Hf₉Zr₃N₅F [Cm, no. 8], middle pair by optB88-vdW (remark: doubtful: it includes the strain energy of another functional's geometry) -> pair interaction energy (negative = attractive) 0.061 eV
Cs₄MgP₂ [R3̄m, no. 166] by r2SCANh -> calculated electronic band gap 1.24 eV
12R-Ba₄CeMn₃O₁₂, P dopant on an O site (6-fold site), sublattice concentration 1/36 by PBEsol (remark: not the ground state) -> largest atomic spin magnetic moment 2.315 μ_B
MgBi₂F₁₂ [P1̄, no. 2], Cl dopant on a F site (site 4 of 6), sublattice concentration 1/24 by GW (G₀W₀@r2SCAN) (remark: doubtful) -> calculated maximum gap around the Fermi energy 5.090 eV
SrScSb [P4/nmm, no. 129], neutral interstitial Sr, 24-atom supercell, referenced to the pure elements by r2SCAN+rVV10 (remark: doubtful: it includes the strain energy of another functional's geometry) -> defect formation energy 3.16 eV
Ta₂Si [I4/mcm, no. 140], Ir dopant on a Ta site, sublattice concentration 1/16 by r2SCAN -> lattice parameter a 6.143 Å, lattice constant c 5.034 Å, avg. dopant–NN distance (15 neighbors) 3.002 Å, relative change in volume per atom -1.095 %
RhCo(101) surface [I4₁/amd, no. 141], 13.0 Å thin film by PBEsol -> surface energy per unit area 2.81 J/m2
Sn4S6SeTe [P3m1] by r2SCAN+D3(BJ) -> lattice parameter a 3.729 Å, lattice constant c 24.34 Å
RbPdF₆(112̄0) surface [R3̄m, no. 166], 3.9 Å thin film by PET-MAD-S 1.6 (machine-learned potential) -> surface energy per unit area 0.16 J/m2
TaRu₃Ni₃Al₅ [P4mm, no. 99], Fe dopant on a Ru site (next to 8 Al, 1 Ni and 5 Ru), sublattice concentration 1/12 by BEEF-vdW -> D(E) averaged from about 0.4 eV below to about 0.4 eV above EF 0.557 states/eV per atom
Cu2SnSiF12 [P-1] by r2SCAN (remark: doubtful: two programs disagree under PBEsol) -> magnetic moment per atom 0.12 μB/atom
Sc₃GaAl₄N₈ [Cm, no. 8], Ti dopant on a Sc site (site 1 of 3), sublattice concentration 1/6 by r2SCAN -> total magnetic moment per cell 1 μ_B, largest atomic spin magnetic moment 0.642 μ_B